First-principles data

## a-SiO2 (4.1 OH/nm²), MoCl5 adsorbed on a full inhibitor layer of butyltrihydroxysilane (bound by Si(nBu)(OH)3 + H* → SiC4H11O2* + H2O; 2.8 per nm²), less one molecule per cell,, 1.45 nm² periodic slab, gas held at 10 Pa
transition-state theory on optB88-vdW//r2SCAN+rVV10 results
remark: not checked against measurements; one patch of a glass that a learned potential made; the slab has a lower form; with estimated vibrations
log10 of the equilibrium site occupancy (fraction of sites) by the intact molecule at 400 °C, neglecting reactions: -3.3